Simulation summary

With DD-PBE0 on HSE06 geometries, we obtain for the complex formed by a substitutional Mn impurity at the Ga site and the F interstitial in gallium mononitride (GaN) (charge +2, spin 1/2, about Cs symmetry, nucleus: Ga with 4 N at 1.93 to 2.00 Å, 3.21 Å from the atom with the most spin, mean of 2 alike) (remark: may be spin-contaminated; the isotropic part lacks core polarization) a gallium-69 contact hyperfine constant of 28.1 MHz and a dipolar hyperfine coupling T(⁶⁹Ga) (A∥ = A_iso + 2T) of 1.45 MHz.

With PBEsol on HSE06 geometries, we obtain for the complex formed by an O vacancy and an O vacancy in beta-gallium sesquioxide (charge +1, spin 1/2, on the O site with 3 Ga at a mean 1.91 Å and the O site with 3 Ga at a mean 1.87 Å, about C1 symmetry, nucleus: Ga with 5 O at 1.90 to 2.03 Å, 3.42 Å from the atom with the most spin) (remark: this charge is never the stable one; the isotropic part lacks core polarization) a gallium-69 contact hyperfine constant of 51.5 MHz and a dipolar hyperfine coupling T(⁶⁹Ga) (A∥ = A_iso + 2T) of 4.73 MHz.

Calculations on interstitial Ir in zinc-blende GaAs (F-43m) (charge +2, spin 1/2, about Cs symmetry, nucleus: Ga with 1 Ir at 2.43 Å, 3 As at 2.66 to 2.74 Å and 3 Ga at 2.67 to 2.70 Å, part of the defect, 2.43 Å from the atom with the most spin) with DD-PBE0 on HSE06 geometries (remark: the isotropic part lacks core polarization) yield a gallium-69 contact hyperfine constant of -35.7 MHz and a dipolar hyperfine coupling T(⁶⁹Ga) (A∥ = A_iso + 2T) of 1.91 MHz.

Calculations on Cd on Ga's site next to O on P's site in zinc-blende GaP (F-43m) (charge -1, spin 1/2, about C3v symmetry, nucleus: Ga with 4 P at 2.36 to 2.37 Å, 7.9 Å from the atom with the most spin, mean of 6 alike) with r²SCAN on HSE06 geometries (remark: this charge is never the stable one; probably depends on the cell's size; rough, as it's sensitive to the k-mesh; the isotropic part lacks core polarization; in a test radical the isotropic part was over 25% off the all-electron value) yield a gallium-69 contact hyperfine constant of 46.6 MHz and a dipolar hyperfine coupling T(⁶⁹Ga) (A∥ = A_iso + 2T) of 1.02 MHz.